Within RPBE ΔSCF on r2SCAN+rVV10 geometries, a surface Ru atom (bonded to 9 Ru, and to C of the adsorbate; 0.1 Å above the adsorbate-free surface's top heavy atom) beside the adsorbed product of the step Ni(CO)4 → Ni(CO)3* + CO* on clean Ru(0001) surface (adsorbed at an areal density of 0.99/nm²) (remark: its lab check passed, but had no case like this; the product may have lower forms) is found to have a core-level Ru 3d5/2 binding energy (from the Fermi level, calibrated to one measured line) of 279.92 eV and a core-level Ru 3d5/2 binding-energy shift (relative to the substrate's own line) of -0.08 eV.